Computed values

IrCo2Ga (space group F-43m) by OFR2 => magnetic moment 0.87 μB per atom
MoCo₂, thin (001)-oriented layer, approximately 8 Å in thickness, {0001}-oriented in the parent hexagonal frame, nickel in place of the outermost cobalt by DFT (PBEsol) => magnetic moment 0.08 μB per atom
ZrAuCu, thin (100)-oriented layer, thickness ~8 Å, Ti replacing the outermost Au atoms by WC => magnetic moment 0.00 μB per atom
HoCoGe2 (space group Cmcm), (001) surface, 4.1 Å film by N12 => magnetic moment 0.84 μB per atom
orthorhombic UPt (space group Cmcm, orthorhombic), (0 0 1) surface, thickness t = 6.0 Å by BEEF-vdW => magnetic moment 1.02 μB per atom
trigonal KMnVF₆ (space group P312, trigonal), (112̄0) surface, thickness t = 10.9 Å by DFT (PBEsol) => magnetic moment 0.78 μB per atom
monoclinic CoNi₂Pt₂ (space group C2, monoclinic) by DFT (PBEsol) => magnetic moment 0.75 μB per atom
rhombohedral Co₃NiO₈ (space group R3̄m, rhombohedral) by r2SCAN+rVV10 => magnetic moment 0.25 μB per atom